the intermetallic Rh4Co5 (110) surface (I4/mmm) (film 10.8 angstroms in thickness) was studied in HISS, where its total magnetic moment per atom equals 1.7 μB/atom.

Ge2 Mo1 O6 (C2/c) was studied in DFT (LDA) (remark: doubtful: the run may have ended in a false, metastable or unconverged electronic or spin state), where its density of states N(E) averaged over approximately EF ± 0.4 eV equals 0.657 states/eV per atom and its largest single-site spin moment (m_max) equals 0.001 Bohr magnetons.

Ca substituting for Sn in Au5Sn (R32) (1 in 4) was studied in DFT (r2SCAN), where its density of states N(E) averaged over approximately EF ± 0.4 eV equals 0.274 states/eV per atom.

Within hybrid DFT (HSE06), a sheet of rhombohedral CrCl3 (R-3) (2 layers) is found to have an ionization energy of 8.4 eV.

intermetallic BaMg2AgZn (I4mm) was studied in DFT (r2SCAN), where its cell length a equals 4.596 Å, its unit-cell parameter c equals 12.45 Å, its density ρ equals 4.537 g/cm3, its average distance from each atom to its closest neighbor equals 2.972 Å and its shortest interatomic distance equals 2.816 Å.

Ni_S (site 3 of 3) in hafnium trisulfide (P2_1/m) (4.17% Ni doping) was studied in rVV10, where its cell length a equals 5.141 Å, its cell parameter along the b axis equals 3.627 Å, its unit-cell parameter c equals 9.042 Å, its average bond length at the dopant site (4 nearest neighbors) equals 2.700 Å and its relative change in volume per atom equals -0.444 %.

Within hybrid DFT (HSE06), Ga2AlP2Sb (Imm2) is found to have a computed smallest valence-to-conduction band gap at the same k-point of 1.554 eV.

intermetallic Pt3Ag5 (P4/mmm) was studied in DFT (PBEsol), where its volume per atom equals 16 A^3/atom.

intermetallic Ca4PdAg (P4/mcc) was studied in r²SCAN+rVV10, where its density of states N(E) averaged over approximately EF ± 0.4 eV equals 0.691 states/eV per atom.

intermetallic Ba5Sr3Ca2Zn2 (Imm2) was studied in PET-OMat-S (machine-learned potential), where its volume per atom equals 48 A^3/atom.

A neutral Cd vacancy (site 6 of 7) in Cd7ZnSe5Te3 (P3m1) (48-atom cell, from the pure elements) was studied in DFT (PBEsol), where its formation energy equals 2.1 eV.

I1 Mg2 Pb4 Se5 (P3m1) (pair in the far arrangement) was studied in r²SCAN+SOC (remark: doubtful: the cells may differ in a second way, such as a distortion that only some of them made, so their differences needn't come from the stated change), where its energy change ΔE on forming the pair from isolated defects equals -0.174 eV.

Within PET-OMat-S (machine-learned potential), intermetallic La7Pt28Al19Sn2 (P-1) (pair in the middle configuration) is found to have an energy change ΔE on forming the pair from isolated defects of -0.086 eV.

The (100) surface of Ti3In (Pmmn) (11.8 Å film) was studied in DFT (PBEsol), where its computed energy band gap equals 0.0 eV.

Within DFT (PBEsol), Fe_Mn (next to 1 Ag, 5 Mn and 8 Pd) in intermetallic Mn4Pd5Ag (P4/mmm) (25% Fe doping) (remark: not the ground state) is found to have a density of states N(E) averaged over approximately EF ± 0.4 eV of 0.635 states/eV per atom, a spin polarization near EF of -46.54 %, a total magnetization of the cell of 16.56 Bohr magnetons and a largest single-site spin moment (m_max) of 3.894 Bohr magnetons.

Within DFT (PBEsol), As_Mg in magnesium acetylide (P4_2/mnm) (substituted fraction x = 1/16) is found to have a total magnetization of the cell of 1 Bohr magnetons and a largest single-site spin moment (m_max) of 0.295 Bohr magnetons.